First-principles data

At the transition-state theory on r2SCAN+rVV10 level, tricarbonyl(2,3-dimethylbutadiene)ruthenium adsorbed on β-Si₃N₄(0001) slab carrying 6.0 OH and 6.0 NH surface groups per nm² (1.50 nm² periodic slab, gas held at 10 Pa) (remark: not checked against measurements; the slab has a lower form) shows a log10 of the equilibrium fractional coverage by the intact molecule, ignoring reactions (250 °C) of -8.6.

According to rev-vdW-DF2, the HI adsorbate on Ni(111) (remark: this method missed its lab check; some starts fell apart, so it may be short-lived) has an adsorption energy (negative if bound) of -0.61 eV.

At the LAK on r2SCAN geometries level, an In atom (bonded to 6 O; 3.76 Å from the defect) at interstitial H (charge +1; as a hydroxyl; nearest metals In at 2.4 Å, Zn at 2.5 Å, In at 2.6 Å, Zn at 2.9 Å and In at 3.2 Å) in In-Zn-O in the amorphous phase (In:Zn at. ratio 5:1) (remark: such values missed their lab check, which had only other elements; a learned potential made the glass) shows a quadrupole coupling C_Q of ¹¹⁵In of -212 MHz.

According to r²SCAN, La migration by the interstitial mechanism in 4H-SiC [P63mc] (path: the lowest for long-range travel within one plane, charge +3) (remark: not checked against measurements) has a migration barrier of 2.80 eV, a migration volume (positive if pressure raises the barrier) of -2.0 Å³, a slope of the migration barrier with tensile biaxial strain in the (001) plane of 25 meV/%, a slope of the migration barrier with tensile strain under uniaxial stress along [100] (minimum over orientations) of -90 meV/% and a slope of the migration barrier with tensile strain under uniaxial stress along [100] (maximum over orientations) of 211 meV/%.

According to B2GP-PLYP-D3(BJ)//ωB97X-D3(BJ), the gas-phase dissociative electron attachment e⁻ + InH2Me → InH2 + CH3⁻ (remark: not checked against measurements) has a thermochemical threshold energy at 0 K of 2.73 eV.

At the LAK on r2SCAN geometries level, 3C-SiC (F-43m) with P on 3.12% of the Si sites (1.5×10²¹ cm⁻³) (periodic array of neutral dopants, at the undoped r2SCAN lattice, no spin-orbit coupling) (remark: not checked against measurements) shows a shift of the valence band edge on doping (aligned at the host's cores) of -0.052 eV, a spectral weight kept by the valence band edge of 99 %, a share of the valence band edge on P of 0.8 %, a shift of the conduction band edge on doping (aligned at the host's cores) of -0.096 eV, a spectral weight kept by the conduction band edge of 99 % and a share of the conduction band edge on P of 4.7 %.

At the r2SCAN ΔSCF on HSE06 geometries level, an O atom (bonded to 2 Si at 1.59 to 1.72 Å with an angle of 131°; 2.3 Å from the defect's centre; 1.2 Å into the amorphous SiO2 from the interface) at interstitial H (charge -1; 0.1 Å into the Si from the interface) in a stack of SiO2 on Si(110) (remark: atoms' shifts narrowly missed their lab check; one small model of the interface) shows a core-level O 1s binding-energy shift (relative to the same atom without the defect) of -1.26 eV.

At the DD-r2SCAN level, a substitutional Mo dopant (Mo_C) in carbon (C) [Fd3̄m, No. 227] (spin magnetic moments of 1 and 2 μB in charge states +1 and 0, respectively) (remark: such values missed their lab check) shows a vertical emission energy if radiative (electron capture at charge +1) of 4.67 eV, a vertical photoionization energy (electron release from charge 0) of 4.86 eV, a vertical emission energy if radiative (hole capture at charge 0) of 0.72 eV and a vertical photoionization energy (hole release from charge +1) of 0.92 eV.

According to transition-state theory on RPBE//r2SCAN+rVV10, the ligand transfer F* + BBr3 → Br* + BFBr2, which hands Br to a top Al atom (originally bonded to 5 F) on alpha-AlF₃ (011̄2), 5-fold coordinated site (in-plane supercell area: 1.92 nm2) (remark: r2SCAN+rVV10 missed its lab check on barriers; a lower path may exist; the products lie above the transition state) has a log10 of the rate of crossing the barrier in s⁻¹ (from the gas at 1 Torr, per free site, 150 °C) of -8.1, a log10 of the rate of crossing the barrier in s⁻¹ (from the gas at 1 Torr, per free site, 250 °C) of -6.5 and a log10 of the rate of crossing the barrier in s⁻¹ (from the gas at 1 Torr, per free site, 350 °C) of -5.3.

According to LAK on r2SCAN geometries, an O atom (bonded to 2 In and 2 Zn at 2.01 to 2.15 Å) in amorphous In-Ga-Zn-O (In:Ga:Zn = 5:1:3) (no defects, quench #3) (remark: such values missed their lab check; a learned potential made the glass) has a quadrupole coupling C_Q of ¹⁷O of -2.25 MHz.

At the PBEsol level, a substitutional bismuth impurity at the Σ5 (310)[001] symmetric tilt grain boundary in face-centered cubic copper (areal density of 1 Bi per 0.20 nm² of interface, extension normal to the interface at 0 K, in-plane cell vectors frozen, 40-site bicrystal, minimum width 3.6 Å, interfaces 12 Å apart, strain relative to the Bi-free bicrystal length, tensile stress positive) (remark: not fully relaxed) shows a normal stress (at 21% strain) of 9.5 GPa.

At the LDA level, zinc blende GaN with In on 25% of the cation sites (stress-free, one quasi-random Ga36In12N48 cell) (remark: not checked against measurements) shows an energy relative to the wurtzite phase of 15.0 meV per formula unit.

At the r2SCAN-D4//PBE0-D3(BJ) level, the gas-phase reaction BH2OCH(CH2N(CH3)2)(CH3) → CH3CHCHN(CH3)CH3 + BH2OH (remark: not checked against measurements) shows a reaction enthalpy at 298 K of 83.8 kJ/mol.

At the r²SCAN level, an O vacancy–H complex near the amorphous Al₂O₃/bixbyite In₂O₃(001) interface (5.2 Å into the a-Al₂O₃ from interface 1) (remark: one site in one model; a metastable level in HSE06; the passivant doesn't stay bonded at the defect; includes a wider rearrangement of the stack; the same calculation in HSE06 missed its lab check) shows a transition level above valence band of bixbyite In2O3 (+2/+1) of 0.58 eV.

At the ωB97M-V/SMD//B3LYP-D4 with no outer waters level, the aqueous conversion of [Al(C4H3O6)(H2O)3] (octahedral, singlet, ligand bound by 1 alcohol O and 2 carboxyl O, protonated at alcohol O) to [Al(C4H4O6)(OH)(H2O)3] (octahedral, singlet, ligand bound by 1 alcohol O and 1 carboxyl O, protonated at alcohol O and carboxyl O) (balanced by liquid water; ligand, in any protonation state: L-tartrate) (remark: not checked against measurements) shows a standard Gibbs energy change at 25 °C of 20.8 kJ/mol.

According to PBEsol, Y4RuCd [F-43m] (r2SCAN structure) has a product ρλ of resistivity and mean free path (constant mean free path) of 61.9 ×10⁻¹⁶ Ω m².

According to ωB97M-V//ωB97X-D3(BJ), F atom loss from gaseous PtF₄ to form PtF₃ (remark: not checked against measurements) has a bond dissociation energy at 0 K of 2.87 eV.

At the PBEsol + Boltzmann transport level, Pt₂Al₃ [P3̄m1, No. 164] (remark: the same calculation in r2SCAN missed its lab check) shows a phonon-limited resistivity at 673 K (along a) of 12.7 μΩ cm, a phonon-limited resistivity at 673 K (along c) of 22.5 μΩ cm and a phonon-limited resistivity at 673 K (averaged over directions) of 14.9 μΩ cm.

According to HSE06-D3(BJ)//r2SCAN+rVV10, the reaction [C2H3O2]* + HfCl4 → Cl* + [C2H3O2]HfCl3* at a full inhibitor layer of acetic acid (bound by AcOH + OH* → C2H3O2* + H2O; 5.7 per nm²) on native oxide of Co metal (wurtzite CoO(0001) model, 5.7 bridging OH groups per nm²) (1.40 nm² periodic slab model) (remark: not checked against measurements; in the adsorbed product the ligand only bridges to the surface) has a reaction energy (from the separated reactants to the adsorbed products) of -1.55 eV.

According to ωB97M-V//ωB97X-D3(BJ), the gas-phase dissociation SiH2(iBu)⁻ → SiH(iBu) + H⁻ (remark: not checked against measurements) has a dissociation energy at 0 K of 3.29 eV.

At the rev-vdW-DF2 level, the dissociation of adsorbed SiBrN(CH₃)₂ into adsorbed N(CH₃)₂ and SiBr on the Si-terminated (112) surface of tetragonal MoSi₂ shows a N-Si distance in the transition state (breaking bond) of 2.49 Å, a magnitude of the transition state's imaginary frequency (rigid slab) of 42 cm-1, a net Bader charge on the adsorbate in the transition state of -0.76 e and a zero-point correction to the forward barrier of -0.04 eV.

At the rev-vdW-DF2 level, an ordered monolayer of the phosphonic acid C2H7O3P (R-PO(OH)2 → RPO3H* + H*, R = ethyl, H* on a surface anion) on pristine m-WO₃(001) (1.84 × 10¹⁴ molecules/cm², 1 per cell) (remark: protons moved, so the layer isn't quite the equation's product) shows a mean number of bonds to the surface of 1 per molecule and a bond length from the molecule's O to the surface's W of 2.13 Å.

According to r²SCAN, phosphorus on Ru sites in the RuAl(110) / Ta-terminated WC-type TaN(0001) coincidence interface (A = 1.51 nm² per solute, coincidence lattice of 6:10 surface meshes, azimuthal rotation 24.7°, TaN strained by 1.6% and -0.5%) (remark: not checked against measurements; an idealized interface, with no sites tried inside the TaN; a lower, rearranged form isn't counted) has a segregation energy from a substitutional site in bulk RuAl (negative if bound) (most stable site) of -0.89 eV.

At the HSE06 level, an O vacancy with added 2 F near the interface of HfO2/SiO2 on Si0.75Ge0.25(001) strained to Si (at a depth of 0.1 Å in a-SiO₂ from interface 1, its boundary with the upper Si₀.₇₅Ge₀.₂₅(001) surface) (remark: one site in one model; shallow levels aren't counted) shows a stable charge across the gap of Si0.75Ge0.25 of 0.00 e.